Within LDA, AlBNP [P3m1] (remark: doubtful: it includes the strain energy of another functional's geometry) is found to have an energy of formation of -0.19 eV/atom.
Within SevenNet-l3i5+D3(BJ) (machine-learned potential), ordered In₂Te₂.₅S₀.₅ [Cm] is found to have an energy of formation of -0.31 eV/atom.